Task: estimate the PET-OMAD-S (machine-learned potential) result for PbSiCSn in No. 160 (remark: doubtful: it includes the strain energy of another functional's geometry).
Answer: ΔH$_{f}$ 0.46 eV atom⁻¹

Task: estimate the DFT-r2SCAN result for In$_{2}$GaP$_{3}$ in No. 44.
Answer: ΔH$_{f}$ -0.41 eV atom⁻¹

Task: estimate the DFT-PBEsol result for ordered Pt$_{3}$Sb$_{0.5}$P$_{0.5}$ in No. 107 (remark: doubtful: it includes the strain energy of another functional's geometry).
Answer: ΔH$_{f}$ -0.11 eV atom⁻¹

Task: estimate the DFT-r2SCAN result for zinc-blende vanadium mononitride.
Answer: ΔH$_{f}$ -1.03 eV atom⁻¹
When VN (Fm-3m) is measured, the formation enthalpy is -52 kcal/mol (298 K).

Q: What does DFT-PBEsol give for Ga2AlP2As in P3m1 (remark: doubtful: it includes the strain energy of another functional's geometry)?
A: The ΔH$_{f}$ is -0.40 eV atom⁻¹.

Q: What does PBE+U give for Sr$_{3}$Ru$_{2}$NiO$_{9}$ in No. 63?
A: The ΔH$_{f}$ is -2.21 eV atom⁻¹.

Task: estimate the DFT-PBE result for Li2CS3 in P63/mcm.
Answer: ΔH$_{f}$ -0.52 eV atom⁻¹

Task: estimate the SevenNet-0 (machine-learned potential) result for TaNbSe$_{5}$ in No. 107.
Answer: ΔH$_{f}$ -0.35 eV atom⁻¹